Compound & Space group & Case & Theory & Remark & E$_{sol}$(Rh) vs. bulk Rh and N$_{2}$ [eV] \\
\hline
TiTaN$_{2}$ & No. 141 & Rh substituting for N, alloy with ordered site occupancies & RPBE on r²SCAN geometries & not checked against measurements & 5.08 \\